First-principles data

At the LDA level, a neutral In vacancy (VIn) (site 1 of 2) in AlGaIn2Sb4 (R3m, No. 160) (32-atom cell, from the pure elements) (remark: doubtful: it includes the strain energy of another functional's geometry) shows a formation energy of 2.8 eV.
According to LAK, a neutral Al-on-Ga antisite in ScGaAl2N4 (P3m1) (32-atom cell, from the pure elements) (remark: doubtful: it includes the strain energy of another functional's geometry) has a formation energy of -1.8 eV.
According to SevenNet-l3i5 (machine-learned potential), a neutral Ga-on-Al antisite defect (GaAl) in AlGaO3 (R32, No. 155) (40-atom cell, from the pure elements) has a formation energy of 3.0 eV.
At the rev-vdW-DF2 level, a neutral W vacancy in 2H-WS2 (P63/mmc) (24-atom cell, W-rich) shows a formation energy of 6.2 eV.
At the revTPSS level, a neutral Hf vacancy in HfSnSSe3 (P3m1) (24-atom cell, from the pure elements) (remark: doubtful: it includes the strain energy of another functional's geometry) shows a formation energy of 7.2 eV.
At the PET-OMAD-S+D3(BJ) (machine-learned potential) level, a neutral Se vacancy (VSe) (site 5 of 7) in Mo2Se7TeW2 (P3m1, No. 156) (36-atom cell, from the pure elements) shows a formation energy of 3.5 eV.
At the MS2 level, a neutral Sb-on-Fe antisite in FeNi6Sb (P4/mmm) (32-atom cell, from the pure elements) (remark: doubtful: it includes the strain energy of another functional's geometry) shows a formation energy of -0.1 eV.
According to revPBE+D3, a neutral N interstitial in Al3NO3 (R-3m) (28-atom cell, from the pure elements) (remark: doubtful: it includes the strain energy of another functional's geometry) has a formation energy of 5.6 eV.
At the PBEsol level, a neutral P-on-Ga antisite defect (PGa) (site 1 of 2) in AlGa2In2P5 (Cm, No. 8) (30-atom cell, from the pure elements) (remark: doubtful) shows a formation energy of 2.5 eV.
At the PBE+D3(BJ) level, a neutral Te vacancy in Zr2S3Te (P3m1) (24-atom cell, from the pure elements) shows a formation energy of 1.3 eV.
At the r2SCAN+D3(BJ) level, a neutral Se-on-W antisite defect (SeW) (next to 6 S) in S3SeW2 (P3m1, No. 156) (24-atom cell, from the pure elements) shows a formation energy of 6.3 eV.
According to MACE-MPA-0 (machine-learned potential), a neutral native H interstitial (H_i) in H2LaO4Y (Pm, No. 6) (32-atom cell, from the pure elements) has a formation energy of 1.7 eV.